Computed values

1. one additional O atom incorporated in an amorphous Ni$_{50}$Ta$_{50}$ matrix, averaged over cells, most stable site half occupied in equilibrium with ideal triplet O$_{2}$ gas: PBEsol on rescaled r2SCAN geometries (remark: not checked against measurements; the glass itself settled at a site, which makes this unsure; a most stable site has a host atom moved to another place, and a lower one may have been missed; a learned potential made the glass) log₁₀(p/bar) of the gas at 25 °C -122.5, log₁₀(p/bar) of the gas at 100 °C -95.9, log₁₀(p/bar) of the gas at 400 °C -49.1
2. an extra N atom in amorphous TiN, mean over cells, most stable site half filled in equilibrium with ideal N2 gas: r²SCAN (remark: not checked against measurements; a most stable site has a host atom moved to another place, and a lower one may have been missed; a learned potential made the glass) log₁₀(p/bar) of the gas at 25 °C -71.9, log₁₀(p/bar) of the gas at 100 °C -55.6, log₁₀(p/bar) of the gas at 400 °C -26.9
3. one additional F atom incorporated in an amorphous W$_{2}$N matrix, average over simulation cells, lowest-energy site half occupied, in equilibrium with F$_{2}$ treated as an ideal gas: r²SCAN (remark: not checked against measurements; a cell of the glass isn't fully settled; a most stable site has a host atom moved to another place, and a lower one may have been missed; the glass itself settled at a site, which makes this unsure; a learned potential made the glass) log₁₀(p/bar) of the gas at 25 °C -99.2, log₁₀(p/bar) of the gas at 100 °C -77.6, log₁₀(p/bar) of the gas at 400 °C -39.4